First-principles data

Task: estimate the DFT (PBEsol) result for Cs₃RbOBr₂ [#71].
Answer: energy of mixing from Rb4OBr2 and Cs4OBr2 in the I4/mmm structure -10.87 meV/atom